According to rev-vdW-DF2, intralayer interstitial B in free-standing monolayer MoSe2 (2H phase) (remark: such values missed their lab check) has a donor level (+/0) above Ev of 0.51 eV, a donor level (+/0) below Ec of 0.98 eV, a vacuum-aligned ε(+1/0) of -5.02 eV, an acceptor level (0/-) above Ev of 1.05 eV, an acceptor level (0/-) below Ec of 0.44 eV and a vacuum-aligned ε(0/-1) of -4.48 eV. At the rev-vdW-DF2 level, CHOH* → CH* + OH* on Al-terminated RuAl(100) (remark: not checked against measurements) shows a reaction energy relative to isolated adsorbed species, without coadsorbate interactions of -1.39 eV. At the rev-vdW-DF2 level, CH3NH2* → CH2NH2* + H* on Mo(321) (remark: not checked against measurements) shows a reaction energy relative to isolated adsorbed species, without coadsorbate interactions of -0.70 eV. According to DFT (LDA), 4-layer MoS2 with AbA CaC AbA BcB stacking (stacking notation starts at the bottom, capitals mark anions) (remark: not checked against measurements; the LDA lacks long-range dispersion) has an interlayer binding energy per interface of 12.63 meV Å⁻². According to transition-state theory on ωB97M-V//r2SCAN+rVV10, the reaction C4H10O3P* + H* → BuPO3H2 at a full inhibitor layer of butylphosphonic acid (bound by BuPO3H2 + OH* → PC4H10O3* + H2O; 3.4 per nm²) on amorphous SiO2 with 4.1 OH/nm² (supercell area of 1.45 nm²) (remark: r2SCAN+rVV10 missed its lab check on layers' densities and losses; one patch of a glass that a learned potential made; other bonds change too; the loss may only thin the layer; the slab has a lower form) has a log10 of the net rate per site in s⁻¹ at 150 °C, ignoring competing reactions of -23.3, a log10 of the net rate per site in s⁻¹ at 250 °C, ignoring competing reactions of -14.8, a log10 of the net rate per site in s⁻¹ at 350 °C, ignoring competing reactions of -9.1 and a log10 of the net rate per site in s⁻¹ at 450 °C, ignoring competing reactions of -4.9. At the r2SCAN+rVV10 level, bis(ethylbenzene)molybdenum adsorbed on a full inhibitor layer of 3-hexyne (bound by hexyne → C6H9* + ½ H2; 3.4 per nm²) on W (110), bare (supercell area of 1.48 nm²) shows a closest H···H contact between the adsorbed molecule and the inhibitor layer of 2.04 Å, a height of the precursor's Mo relative to the undisturbed layer's topmost non-H atom of 3.4 Å and a net QTAIM (Bader) charge of the adsorbed species of 0.17 e. At the r2SCAN+rVV10 level, the reaction SiHCl3(g) → SiCl3* + H* (dissociative adsorption) at two neighbouring top atoms (bare C and bare C) on otherwise H-covered 4H-SiC(000-1) (surface supercell of 0.98 nm²) (remark: not checked against measurements) shows an adsorption energy before reaction, E(adsorbed) − E(separated) of -0.40 eV and a reaction energy ΔE, separated reactants → product of -4.33 eV. According to r2SCAN with semicore states, a Ga atom (bonded to 4 O at 1.82 to 1.89 Å) (the lower in coupling of 2 such) in low-density a-InGaZnO4 (ρ = 5.53 g/cm³) (pristine, quenched model 6) (remark: such values missed their lab check; a learned potential made the glass; the sign means little, as η is near 1) has a ⁷¹Ga QCC (C_Q) of 14.7 MHz. At the ωB97M-V//ωB97X-D3(BJ) level, gaseous RhH(PF3)3 (name: hydridotris(trifluorophosphine)rhodium) shows a P 3p weight in the excess-electron MO of the relaxed anion of 29 %, a Rh 4d weight in the excess-electron MO of the relaxed anion of 26 %, a H 1s weight in the excess-electron MO of the relaxed anion of 22 %, a F 2p weight in the excess-electron MO of the relaxed anion of 6 %, a Rh 5s weight in the excess-electron MO of the relaxed anion of 5 % and a fraction of the excess-electron orbital not spanned by the occupied free-atom shells at the anion equilibrium geometry of 10 %. At the DFT-HSE06 level, Si DB with Si_2O backbonding near the HfSiO4/Si(001) interface (0.6 Å into the Si from interface 2, the lower (001) face of Si against HfSiO4, total charge 0, reaction: Si• + HF → Si-F + H) (remark: one path at one site in one model; the released atom ends up bonded, not free; an end point may not be fully relaxed; not checked against measurements) shows an energy change from the isolated neutral dangling bond and gaseous HF to the final state of -0.79 eV and a reaction energy at infinite separation of reactants and products of -0.01 eV. According to RPBE + defect scattering theory, off-center O on the Mo site in Mo3Si [#223] (remark: not checked against measurements) has a residual resistivity per atomic percent in the dilute limit of 24.2 μΩ cm per at.%. According to r2SCAN on r2SCAN+rVV10 geometries, Cl-doped 2H-WS2 (P63/mmc) with 1.56% of S sites substituted (5.7×10²⁰ cm⁻³) (bulk layered host at its undoped r2SCAN+rVV10 lattice constants, regularly spaced neutral dopants, without spin-orbit effects) (remark: the same calculation in HSE06 missed its lab check) has a calculated doping-induced band gap change between the host-like band edges of -0.057 eV. According to HSE06 at r2SCAN's lattice, Li on Zn's site next to interstitial H in wurtzite ZnO [P63mc] (charge 0, C3v symmetry, local vibrational mode: the 2nd highest of 5, a bend or wag of H across its bond to O, 2-fold degenerate) has a harm. freq. of 717 cm-1. According to HISS, an interstitial O2 molecule in a-InZnO with In:Zn = 1:2 (at a site beside a void where it rests at charge 0 as a triplet O2 molecule, with O bonded to In at 2.38 Å, and O bonded to In at 2.57 Å) (remark: a learned potential made the glass; not checked against measurements, and a related check on crystals missed; one site in one model) has a U_eff of 0.98 eV. At the DFT-r2SCAN level, B substituting for Si at the (111) twin boundary in MnP-type NiSi (one solute atom per 1.14 nm²) (remark: not checked against measurements) shows a segregation energy at the most stable site, relative to a substitutional site in bulk NiSi (negative = favorable segregation) of -0.51 eV. At the DFT-PBEsol level, Pca2₁ HfO2 with In on 3.12% and Ta on 3.12% of the cation sites (stress-free boundary conditions, one quasirandom Hf30InTaO64 simulation cell, whole-cell polarization switching that swaps polar and spacer layers) (remark: the same calculation in r2SCAN+rVV10 missed its lab check; real films switch at far lower fields) shows a homogeneous-switching coercive field from the path's steepest slope, forward of 15.0 MV/cm and a homogeneous-switching coercive field from the path's steepest slope, backward of 15.1 MV/cm. According to r2SCAN + T-matrix and Boltzmann transport, zinc at the beryllium position (Zn(Be)) in wurtzite BeO [#186] (charge state -2, free-carrier scattering neglected, directionally averaged) (remark: this method missed its lab check on dopants that give free carriers; the defect's scattering is probably a little low) has a critical defect density nc for a 10% loss of lattice thermal conductivity (LTC) at 300 K of 3.2e+18 cm⁻³ and a critical defect density nc for a 50% loss of lattice thermal conductivity (LTC) at 300 K of 3.5e+19 cm⁻³. According to r2SCAN+rVV10, a top Cu atom (originally bonded to 4 Cl) carrying 1 H (the surface has 1 Cl fewer) on CuCl2(001) (cell area 1.67 nm²) (remark: a lower magnetic state may exist; a state may be metastable) has a Cu Bader charge of 0.87 e, a Δz of the Cu atom (positive outward) of -0.10 Å, a shortest Cu–surface bond length of 2.20 Å and a Nb(Cu–surface), remaining of 3. At the DD-PBE0 level, F on O's site in amorphous Ga-Zn oxide (Ga:Zn = 5:1) (at an O site originally bonded to Ga at 1.85 Å, Ga at 1.85 Å, Ga at 1.89 Å, Fermi level at the conduction band minimum, against ½F2 and ½O2) (remark: a learned potential made the glass; not checked against measurements; one site in one model; the ion has left its site, so it's more like an interstitial near a neutral vacancy) shows a ΔEf (charge -1) of -0.24 eV. According to rev-vdW-DF2//r2SCAN+rVV10, the reaction InCl* + 2 F* → In vacancy + InF2Cl(g) at a top In atom (originally bonded to 6 F) on InF3(01-12) (1.17 nm² cell) (remark: not checked against measurements) has an energy change on desorption of the etch product of 4.02 eV. According to rev-vdW-DF2, the band of the bend of SnH bonded to three Si (2 modes per cell) at the reacting site before the step Cl* + H* → HCl(g) (at neighbouring atoms of two dimers in one row (Si-Cl and Sn-H)) on slab of Si(001) with an otherwise unterminated 2×1 surface (simulation cell of 2.4 nm²) (remark: not checked against measurements) has an absolute IR intensity A per cell (E-field perpendicular to the surface) of 0.2 km/mol. At the rev-vdW-DF2//r2SCAN+rVV10 level, Zr(NMe2)4 adsorbed on bare anatase TiO2(101) (coverage 0.52 per nm², intact) (remark: not checked against measurements; partly dissociated, with a bond stretched by over 18%) shows a ΔE_ads (negative means binding) of -3.05 eV. According to DFT-PBEsol, the band of the umbrella of CH3 bonded to Ru and Si (2 modes per cell) at the reacting site before the step Cl* + SiMe3* → SiMe3Cl (earlier: SiMe3Cl dissociates at its bond to Cl) on Ru(0001) with no preadsorbed species (simulation cell of 1.0 nm²) (remark: such values missed their lab check in r2SCAN+rVV10) has an intensity-weighted band centre (harmonic) of 1268 cm-1. According to r2SCAN+rVV10, wurtzite ZnO with Cd on 33.3% of the cation sites (stress-free, one quasi-random Zn32Cd16O48 cell, uniform polarization reversal through the layered hexagonal structure) has a volume per cation site (TS) of 24.94 Å3, a ratio of lattice constants c/a at the transition state of 1.292 and a calculated band-gap energy (at the transition state) of 0.8 eV. According to ωB97M-V//ωB97X-D3(BJ), gaseous V(NEtMe)4⁻ (triplet, anion of: tetrakis(ethylmethylamido)vanadium) (remark: the singlet is spin-contaminated, so the true gap is probably about twice this) has an E(singlet) − E(triplet) of 0.36 eV. At the RPBE//rev-vdW-DF2 level, Ni(111) with adsorbed CH3CH(CH)NCHCNC(CH2)CH2 (remark: the same calculation in rev-vdW-DF2 missed its lab check) shows a formation energy (gas-phase references: CH4, NH3, H2) of 12.45 eV. According to DFT-HSE06, a vacancy of O next to a vacancy of O in HfO2 [Pca21] (in its lowest form at each charge) (remark: the pair may not be bound; not checked against measurements) has a formation energy change ΔE_form at the VBM for defect charge +4 and a -1.5% hydrostatic change in cell volume of -10 meV, a formation energy change ΔE_form at the VBM for defect charge +4 and a +1.5% hydrostatic change in cell volume of -17 meV, a strain-induced shift in formation energy under -2% in-plane biaxial strain on (001), q = +4, EF = E_VBM of -49 meV, a strain-induced shift in formation energy under +2% in-plane biaxial strain on (001), q = +4, EF = E_VBM of -15 meV, a ΔEf (q = +4, EF = E_VBM) at -1% strain under uniaxial stress along [100] of -28 meV and a ΔEf (q = +4, EF = E_VBM) at +1% strain under uniaxial stress along [100] of 11 meV. At the optB88-vdW//rev-vdW-DF2 level, the Si-terminated C49-TiSi2(021) slab (cell edges a < c < b) with adsorbed SiBr2 (remark: the same calculation in rev-vdW-DF2 missed its lab check; some starts fell apart, so it may be short-lived) shows a binding energy to the surface (negative if bound) of -2.13 eV and a formation energy (gas-phase references: HBr, SiH4, H2) of -2.40 eV. At the ωB97M-V//ωB97X-D3(BJ) level, the gas-phase dissociation BiPh⁺ → Bi + Ph⁺ (remark: not checked against measurements) shows a ΔE_diss(0 K) of 3.14 eV. According to DFT-r2SCAN, an O atom (bonded to 4 Zn; 3.85 Å from the defect) at interstitial H (charge -1; as a hydroxyl; nearest metals In at 2.3 Å, Zn at 2.4 Å, Zn at 2.6 Å, In at 2.7 Å and Zn at 2.7 Å) in amorphous In-Zn oxide (In:Zn = 1:3) (remark: not checked against measurements; a learned potential made the glass; it may ionize in a larger cell; metals trap two of the electrons, and in HSE06 such forms are almost never as stable as charge +1; without the cell's charged background, about 0.2 eV higher per unit of positive charge; with the core hole its sign may differ) has an initial-state contribution to the O 1s binding energy shift from the average over O atoms in the defect-free film of 0.12 eV and an initial-state ΔBE(O 1s) vs. the same atom without the defect of 0.14 eV. At the DFT-PBEsol level, anatase TiO2 with 2 Al for Ti and 1 Mo for Ti in 8 formula units (lowest arrangement found, stress-free, space group Cm, the ideal anatase cell's axes a ≤ b, single domain at 0 K and fixed strain) (remark: the same calculation in r2SCAN+rVV10 missed its lab check) shows a secant permittivity along b between ±1 MV/cm of 41.1, a change in b-axis polarization from 0 to 1 MV/cm, for the stiffer sign of the field of 3.52 μC/cm², a stored energy density U under an electric field of 1 MV/cm in the less polarizable sense along b of 1.74 J/cm³, an induced polarization ΔP at E = 1 MV/cm in the more polarizable sense of b of 3.57 μC/cm² and an energy-storage density W at E = 1 MV/cm (E ∥ b, softer polarity) of 1.78 J/cm³. According to DFT-HSE06, polar orthorhombic (Pca21) Hf0.5Zr0.5O2 with La on 12.5% of the cation sites, Ge on 6.25% of the cation sites and compensating vacancies on 3.12% of the O sites (stress-free, one quasi-random Hf13Zr13La4Ge2O62 cell) (remark: the polar phase is strongly distorted) has a mean strain-clamped static permittivity, electronic plus ionic of 24.4, an εa at fixed strain (static, long axis) of 22.0, a static dielectric tensor component ε22 at constant strain of 25.6 and a static dielectric constant along the polar c axis at fixed strain of 25.5.